| compound | symmetry | method | remark | alloy formation enthalpy from the C2/m parent compounds Hf2NiGeSi and Zr2NiGeSi [meV per atom] |
|---|---|---|---|---|
| HfZr3Ni2Ge2Si2 | Cm | BEEF-vdW | doubtful: it includes the strain energy of another functional's geometry | 4.750 |